DFT results

Compound & Symmetry & Functional & Magnetization M [μB per atom] \\
\hline
MgSe & P4$_2$/mnm, No. 136 & DFT-r2SCAN & 0.00 \\